Calculations on hydrolytic cleavage of the germanium–oxygen bond of the GeO<sub>2</sub> model compound Ge(OH)<sub>3</sub>-OGeH<sub>3</sub> by H<sub>3</sub>O⁺ in aqueous acid (3 added explicit waters, c(etchant) = 1 mol/L, along the associative path) with PBE0-D3(BJ)/SMD//B3LYP-D4 (remark: this method missed its lab check; probably too high, as the hydronium must stay beside the bond) yield a Gibbs free energy of the reactant complex relative to the separated reactants at 25 °C of 26.1 kJ/mol, a first transition-state free energy with respect to infinitely separated reactants (germanium–oxygen bond formation and hydrogen transfer, 25 °C) of 39.6 kJ/mol, a free energy ΔG of the reaction intermediate referenced to infinitely separated reactants (adduct, 25 °C) of 38.6 kJ/mol, a Gibbs free energy ΔG at 25 °C of the second transition state, involving cleavage of the Ge–O bond and 2 hydrogen transfers, referenced to infinitely separated reactants of 52.5 kJ/mol and a ΔG of the product complex vs. separated reactants (25 °C) of 26.8 kJ/mol. Calculations on LaAuSb (lanthanum gold antimonide) (P6<sub>3</sub>/mmc) (r²SCAN geometry) with r2SCAN + SOC + Boltzmann transport with a constant mean free path (remark: the same calculation in r2SCAN missed its lab check; without dispersion, so weakly bound layers or chains may lie too far apart; its Fermi surface is small, so slight doping could change this greatly) yield a 295 K ordinary Hall coeff. (low field, B along a, − for electrons, + for holes) of 266 ×10⁻¹⁰ m³/C, an ordinary Hall coefficient R<sub>0</sub> in the low-field limit (T = 295 K, H ∥ c, negative for electrons) of 382 ×10⁻¹⁰ m³/C and an orientationally averaged weak-field ordinary Hall coefficient at 295 K of 305 ×10⁻¹⁰ m³/C. Calculations on a Cu substitutional (Cu<sub>Ag</sub>) in Ag (Fm-3m) with LAK + defect scattering theory yield a specific residual resistivity (dilute limit) of 0.071 μΩ cm per at.%. With LC-ωPBE-D3(BJ)/SMD//B3LYP-D4, we obtain for the hydrolysis of the Si–C bond in SiF<sub>3</sub>-CH(SiH<sub>3</sub>)<sub>2</sub> (a cluster model of SiC or SiCO) by water in aqueous solution (3 further explicit waters, in pure water, a second alternative to the lowest path found, associative path) (remark: this method missed its lab check) a Gibbs free energy of activation ΔG‡ at 25 °C for the greatest climb from the reactants or any previously reached minimum of 158.0 kJ/mol. With ωB97M-V/SMD//B3LYP-D4, we obtain for the aqueous oxidation of the Si-Si bond of Si(SiH3)(OH)F-SiH3 (a cluster model of silicon) by H2O2 (3 further explicit waters, etchant at 1 mol/L, multistep oxidation) (remark: this method missed its lab check; the change with temperature is unreliable) a Gibbs free energy of activation ΔG‡ at 80 °C for the greatest climb from the reactants or any previously reached minimum of 103.0 kJ/mol and a log10(k<sub>Eyring</sub>/s⁻¹) per bond at 80 °C with 1 mol/L etchant of -2.4. Calculations on the fluorine-on-oxygen substitutional defect in amorphous indium-gallium-zinc oxide (In:Ga:Zn molar ratio of 2:2:1) with HISS (remark: a learned potential made the glass; not checked against measurements; some sites trap no further electrons; some of its traps are shallow in r2SCAN, and may ionise in a larger cell) yield a standard deviation among sites of the thermodynamic charge transition level (+1/-1) of 0.27 eV. Calculations on an isolated pair of neutral Ne and Mn atoms (lowest electronic state found, the interaction energy over the bare nuclei's repulsion) with scalar-relativistic r2SCAN (remark: not checked against measurements) yield a ratio of the interatomic potential to the unscreened nuclear Coulomb repulsion at 0.125 Å of 0.420, a ratio of the interatomic potential to the unscreened nuclear Coulomb repulsion at 0.15 Å of 0.365, a ratio of the interatomic potential to the unscreened nuclear Coulomb repulsion at 0.2 Å of 0.277, a ratio of the interatomic potential to the unscreened nuclear Coulomb repulsion at 0.25 Å of 0.216, a ratio of the interatomic potential to the unscreened nuclear Coulomb repulsion at 0.3 Å of 0.174 and a ratio of the interatomic potential to the unscreened nuclear Coulomb repulsion at 0.35 Å of 0.143. Calculations on AlN (wurtzite), Gd content 16.7% of cation sites ((0001) film, 0% epitaxial strain, one Al<sub>40</sub>Gd<sub>8</sub>N<sub>48</sub> SQS supercell, single-domain state) with r²SCAN (remark: not checked against measurements) yield an e33 piezoelectric coefficient of 1.54 C m⁻², an e31 piezoelectric coefficient of -0.66 C m⁻², an e15 piezoelectric coefficient of -0.39 C m⁻² and an e31,f piezoelectric coefficient of a substrate-clamped film of -1.24 C m⁻².